crystal	symmetry	case	theory	result
Nb₅Fe₄Si₄	I4/m, #87	neutral Fe on the Nb site (Fe_{Nb}) (12-fold site), periodic cell with 26 atoms	TM	average DOS within approximately ±0.4 eV of the Fermi level 0.781 states/eV per atom; spin polarisation near the Fermi level -13.56 %; M_tot per cell 16.67 μ_B; maximum spin magnetic moment on a single atom 1.991 μ_B
IrRhCo10Ni2	Pm	-	GGA-PBEsol	average DOS within approximately ±0.4 eV of the Fermi level 1.246 states/eV per atom; spin polarisation near the Fermi level -47.57 %; maximum spin magnetic moment on a single atom 1.733 μ_B; formation energy referenced to the R3m phases of RhCo₅Ni and IrCo₅Ni -1.653 meV atom⁻¹